Calculated properties

When gaseous CoCp(py) (name: (cyclopentadienyl)(pyridine)cobalt) is calculated with binary-encounter-Bethe (BEB) theory on Hartree-Fock orbitals with an ωB97M-V threshold (remark: not checked against measurements), the total ionization cross section at an incident electron energy of 8 eV is 0.567 Å², the total ionization cross section at an incident electron energy of 10 eV is 1.55 Å², the total ionization cross section at an incident electron energy of 12 eV is 2.67 Å², the total ionization cross section at an incident electron energy of 15 eV is 4.95 Å², the total ionization cross section at an incident electron energy of 20 eV is 9.60 Å² and the total ionization cross section at an incident electron energy of 30 eV is 17.2 Å².

We ran binary-encounter-Bethe (BEB) theory on Hartree-Fock orbitals with an ωB97M-V threshold on gaseous Co(CO)2 (name: dicarbonylcobalt) (remark: not checked against measurements) and found that its total ionization cross section at an incident electron energy of 8 eV is 0.165 Å² and its total ionization cross section at an incident electron energy of 12 eV is 0.796 Å².

We ran binary-encounter-Bethe (BEB) theory on G0W0 levels//ωB97X-D3(BJ) on gaseous MoCp2Cl2 (name: dichlorobis(cyclopentadienyl)molybdenum) (remark: not checked against measurements) and found that its total ionization cross section at an incident electron energy of 8 eV is 0.260 Å², its total ionization cross section at an incident electron energy of 10 eV is 1.37 Å², its total ionization cross section at an incident electron energy of 12 eV is 4.03 Å², its total ionization cross section at an incident electron energy of 15 eV is 8.84 Å², its total ionization cross section at an incident electron energy of 20 eV is 17.0 Å² and its total ionization cross section at an incident electron energy of 30 eV is 28.3 Å².

We ran binary-encounter-Bethe (BEB) theory on G0W0 levels//ωB97X-D3(BJ) on gaseous Rh(acac)(cod) (name: (acetylacetonato)(1,5-cyclooctadiene)rhodium) (remark: not checked against measurements) and found that its total ionization cross section at an incident electron energy of 8 eV is 0.138 Å², its total ionization cross section at an incident electron energy of 10 eV is 1.62 Å², its total ionization cross section at an incident electron energy of 12 eV is 3.88 Å², its total ionization cross section at an incident electron energy of 15 eV is 8.82 Å², its total ionization cross section at an incident electron energy of 20 eV is 18.6 Å² and its total ionization cross section at an incident electron energy of 30 eV is 32.6 Å².